Computed values

Q: What does rVV10 give for a sheet of 3R-MoS2 (space group R3m) (3 layers)?
A: The cleavage energy is 0.5 J/m².

Task: estimate the rev-vdW-DF2 result for a 2D slab of α-tin monoxide (space group P4/nmm, no. 129) (2-layer stack).
Answer: cleavage energy 0.4 J/m²